First-principles data

amorphous In-Ga-Zn oxide (In:Ga:Zn = 4:2:3), O atom (bonded to 1 In, 1 Ga and 2 Zn; 2.70 Å from the defect) at interstitial H (charge -1; as H on metal; nearest metals In at 1.8 Å, In at 2.1 Å, Zn at 2.5 Å, Ga at 2.5 Å and Zn at 3.2 Å) / LAK on r2SCAN geometries (remark: such values missed their lab check; a learned potential made the glass; usually not the lowest form at this charge) / nuclear quadrupole coupling constant C_Q of ¹⁷O: -4.63 MHz
InGaZnO<sub>4</sub> with an amorphous structure, O atom (bonded to 2 Ga and 1 Zn; 3.83 Å from the defect) at an O vacancy holding one H (charge -1; as H on metal; the missing O was bonded to 2 Ga and 1 Zn; nearest metals Ga at 1.6 Å, Zn at 1.6 Å, Ga at 1.9 Å, Zn at 3.6 Å and Ga at 3.8 Å) / LAK on r2SCAN geometries (remark: such values missed their lab check; a learned potential made the glass; metals trap two of the electrons, and in HSE06 such forms are almost never as stable as charge +1; includes a lasting rearrangement of the glass) / nuclear quadrupole coupling constant C_Q of ¹⁷O: 4.28 MHz
amorphous In-Zn-O with In:Zn = 1:3, O atom (bonded to 2 In and 2 Zn; 3.17 Å from the defect) at interstitial H (charge -1; as a hydroxyl; nearest metals Zn at 2.6 Å, In at 2.7 Å, In at 2.8 Å, Zn at 2.9 Å and Zn at 2.9 Å) / LAK on r2SCAN geometries (remark: such values missed their lab check; a learned potential made the glass; it may ionize in a larger cell; metals trap two of the electrons, and in HSE06 such forms are almost never as stable as charge +1) / nuclear quadrupole coupling constant C_Q of ¹⁷O: -1.90 MHz
Ga<sub>2</sub>O<sub>3</sub> with an amorphous structure, O atom (bonded to 3 Ga at 1.85 to 1.97 Å), pristine structure from quench run 4 / HSE06 on r2SCAN geometries (remark: such values missed their lab check; a learned potential made the glass) / nuclear quadrupole coupling constant C_Q of ¹⁷O: 4.47 MHz
amorphous In-Ga-Zn oxide (In:Ga:Zn = 2:1:3), O atom (bonded to 2 In and 2 Zn; 3.00 Å from the defect) at an O vacancy (charge +2; the missing O was bonded to 1 In, 1 Ga and 2 Zn; nearest metals Zn at 2.1 Å, Zn at 2.1 Å, In at 2.4 Å, Ga at 2.6 Å and In at 3.0 Å) / r²SCAN (remark: such values missed their lab check; a learned potential made the glass) / nuclear quadrupole coupling constant C_Q of ¹⁷O: 2.80 MHz / asymmetry η<sub>Q</sub> of the quadrupole coupling tensor: 0.58
amorphous In-Ga-Zn oxide (In:Ga:Zn = 2:1:1), O atom (neighbours Zn at 1.89 Å (which has 5 O), Zn at 2.06 Å (5 O), In at 2.14 Å (5 O), In at 2.47 Å (5 O); 2.85 Å from the defect) at interstitial H (charge -1; as H on metal; nearest metals In at 1.8 Å, In at 1.9 Å, Ga at 2.8 Å, In at 3.4 Å and Ga at 3.5 Å) / LAK on r2SCAN geometries (remark: such values missed their lab check; a learned potential made the glass; usually not the lowest form at this charge) / nuclear quadrupole coupling constant C_Q of ¹⁷O: 2.08 MHz / asymmetry η<sub>Q</sub> of the quadrupole coupling tensor: 0.32
amorphous In-Ga-O with In:Ga = 2:1, O atom (bonded to 4 In; 2.34 Å from the defect) at interstitial H (charge -1; as a hydroxyl; nearest metals Ga at 2.4 Å, In at 2.6 Å, In at 2.6 Å, Ga at 2.8 Å and In at 2.9 Å) / HSE06 on r2SCAN geometries (remark: such values missed their lab check; a learned potential made the glass; metals trap two of the electrons, and in HSE06 such forms are almost never as stable as charge +1) / nuclear quadrupole coupling constant C_Q of ¹⁷O: 2.07 MHz
amorphous In-Ga-Zn oxide (In:Ga:Zn = 5:1:3), O atom (bonded to 3 In and 1 Zn at 2.06 to 2.46 Å), defect-free, quenched sample 3 / LAK on r2SCAN geometries (remark: such values missed their lab check; a learned potential made the glass) / nuclear quadrupole coupling constant C_Q of ¹⁷O: 3.13 MHz
amorphous oxide with a metal composition of In:Ga:Zn = 1:3:2, O atom (bonded to 3 Ga; 3.62 Å from the defect) at interstitial H (charge +1; as a hydroxyl; nearest metals Ga at 2.3 Å, Zn at 2.4 Å, Zn at 2.7 Å, Zn at 2.7 Å and Ga at 3.2 Å) / LAK on r2SCAN geometries (remark: such values missed their lab check; a learned potential made the glass; the sign means little, as η is near 1) / nuclear quadrupole coupling constant C_Q of ¹⁷O: -3.37 MHz
amorphous In-Ga-Zn oxide (In:Ga:Zn = 3:1:1), O atom (bonded to 2 In and 2 Ga; 3.05 Å from the defect) at an O vacancy (charge 0; the missing O was bonded to 1 In and 2 Ga; nearest metals Ga at 1.6 Å, In at 1.7 Å, Ga at 2.4 Å, Zn at 2.6 Å and In at 3.4 Å) / HSE06 on r2SCAN geometries (remark: such values missed their lab check; a learned potential made the glass) / nuclear quadrupole coupling constant C_Q of ¹⁷O: 2.61 MHz
amorphous In-Ga-Zn oxide (In:Ga:Zn = 1:1:2), O atom (bonded to 1 In and 2 Ga at 1.80 to 2.16 Å), defect-free, quenched sample 3 / r2SCAN with semicore states (remark: such values missed their lab check; a learned potential made the glass) / nuclear quadrupole coupling constant C_Q of ¹⁷O: 4.61 MHz
amorphous Ga-Zn-O with Ga:Zn = 5:1, O atom (bonded to 2 Ga and 2 Zn at 1.86 to 2.14 Å), pristine structure from quench run 1 / HSE06 on r2SCAN geometries (remark: such values missed their lab check; a learned potential made the glass) / nuclear quadrupole coupling constant C_Q of ¹⁷O: -2.24 MHz
amorphous In-Ga-O with In:Ga = 1:1, O atom (bonded to 2 In and 1 Ga at 1.81 to 2.13 Å), pristine structure from quench run 2 / r²SCAN (remark: such values missed their lab check; a learned potential made the glass) / nuclear quadrupole coupling constant C_Q of ¹⁷O: 5.17 MHz / asymmetry η<sub>Q</sub> of the quadrupole coupling tensor: 0.33
amorphous oxide with a metal composition of In:Ga:Zn = 5:1:6, O atom (bonded to 1 In and 3 Zn; 2.67 Å from the defect) at an O vacancy holding two H (charge +2; as one H on metal and a hydroxyl; the missing O was bonded to 1 In and 3 Zn; nearest metals Zn at 1.8 Å, In at 2.0 Å, Zn at 2.4 Å, Zn at 2.4 Å and In at 3.6 Å) / HSE06 on r2SCAN geometries (remark: such values missed their lab check; a learned potential made the glass; includes a lasting rearrangement of the glass; the sign means little, as η is near 1) / nuclear quadrupole coupling constant C_Q of ¹⁷O: -3.46 MHz
amorphous Ga-Zn oxide (Ga:Zn = 2:1), O atom (bonded to 1 Ga and 2 Zn; 3.73 Å from the defect) at interstitial H (charge +1; as a hydroxyl; nearest metals Zn at 2.3 Å, Ga at 2.4 Å, Zn at 2.6 Å, Zn at 2.8 Å and Ga at 3.1 Å) / r²SCAN (remark: such values missed their lab check; a learned potential made the glass) / nuclear quadrupole coupling constant C_Q of ¹⁷O: 5.10 MHz / asymmetry η<sub>Q</sub> of the quadrupole coupling tensor: 0.64
amorphous In-Ga-O with In:Ga = 1:5, O atom (bonded to 3 Ga; 2.64 Å from the defect) at an O vacancy holding one H (charge +1; as H on metal; the missing O was bonded to 3 Ga; nearest metals Ga at 1.9 Å, Ga at 2.1 Å, Ga at 2.3 Å, In at 3.0 Å and Ga at 3.4 Å) / r²SCAN (remark: such values missed their lab check; a learned potential made the glass) / nuclear quadrupole coupling constant C_Q of ¹⁷O: 6.12 MHz / asymmetry η<sub>Q</sub> of the quadrupole coupling tensor: 0.30
amorphous oxide with a metal composition of In:Ga:Zn = 4:1:1, O atom (bonded to 4 In at 2.13 to 2.29 Å) (the lower in coupling of 2 such), pristine structure from quench run 4 / r²SCAN (remark: such values missed their lab check; a learned potential made the glass) / nuclear quadrupole coupling constant C_Q of ¹⁷O: -2.13 MHz / asymmetry η<sub>Q</sub> of the quadrupole coupling tensor: 0.11
amorphous In-Ga-Zn oxide (In:Ga:Zn = 3:1:2), O atom (bonded to 3 In and 1 Ga at 1.88 to 2.28 Å), defect-free, quenched sample 4 / r2SCAN with semicore states (remark: such values missed their lab check; a learned potential made the glass) / nuclear quadrupole coupling constant C_Q of ¹⁷O: 3.56 MHz
In<sub>2</sub>O<sub>3</sub> with an amorphous structure, O atom (bonded to 3 In; 2.65 Å from the defect) at interstitial H (charge -1; as H on metal; nearest metals In at 1.9 Å, In at 2.0 Å, In at 2.9 Å, In at 3.1 Å and In at 3.1 Å) / HSE06 on r2SCAN geometries (remark: such values missed their lab check; a learned potential made the glass; usually not the lowest form at this charge) / nuclear quadrupole coupling constant C_Q of ¹⁷O: 4.87 MHz
amorphous In-Zn-O with In:Zn = 1:1, O atom (bonded to 3 In and 1 Zn; 2.96 Å from the defect) at interstitial H (charge -1; as H on metal; nearest metals Zn at 1.6 Å, In at 2.1 Å, In at 2.3 Å, Zn at 2.6 Å and Zn at 3.1 Å) / LAK on r2SCAN geometries (remark: such values missed their lab check; a learned potential made the glass; usually not the lowest form at this charge; includes a lasting rearrangement of the glass) / nuclear quadrupole coupling constant C_Q of ¹⁷O: 2.64 MHz
amorphous oxide with a metal composition of In:Ga:Zn = 3:2:1, O atom (bonded to 3 In and 1 Ga; 3.33 Å from the defect) at an O vacancy holding one H (charge +1; as H on metal; the missing O was bonded to 3 In and 1 Ga; nearest metals In at 1.9 Å, In at 2.2 Å, In at 2.6 Å, Ga at 2.7 Å and In at 3.8 Å) / r²SCAN (remark: such values missed their lab check; a learned potential made the glass) / nuclear quadrupole coupling constant C_Q of ¹⁷O: 1.93 MHz / asymmetry η<sub>Q</sub> of the quadrupole coupling tensor: 0.59
amorphous oxide with a metal composition of In:Ga:Zn = 1:1:4, O atom (bonded to 4 Zn; 3.11 Å from the defect) at an O vacancy holding two H (charge 0; as two H on metals; the missing O was bonded to 1 Ga and 2 Zn; nearest metals Zn at 1.8 Å, Zn at 1.9 Å, Ga at 2.4 Å, Zn at 3.3 Å and Ga at 3.3 Å) / LAK on r2SCAN geometries (remark: such values missed their lab check; a learned potential made the glass; the sign means little, as η is near 1) / nuclear quadrupole coupling constant C_Q of ¹⁷O: -2.21 MHz
amorphous In-Ga-O with In:Ga = 3:1, O atom (bonded to 4 In at 2.14 to 2.24 Å), pristine structure from quench run 1 / r²SCAN (remark: such values missed their lab check; a learned potential made the glass) / nuclear quadrupole coupling constant C_Q of ¹⁷O: 2.20 MHz / asymmetry η<sub>Q</sub> of the quadrupole coupling tensor: 0.44
amorphous oxide with a metal composition of In:Ga:Zn = 2:3:1, O atom (bonded to 2 Ga; 1.75 Å from the defect) at interstitial H (charge -1; as a hydroxyl; nearest metals Zn at 2.5 Å, Ga at 2.5 Å, Ga at 2.6 Å, Ga at 2.8 Å and Ga at 3.2 Å) / HSE06 on r2SCAN geometries (remark: such values missed their lab check; a learned potential made the glass; metals trap two of the electrons, and in HSE06 such forms are almost never as stable as charge +1) / nuclear quadrupole coupling constant C_Q of ¹⁷O: -6.28 MHz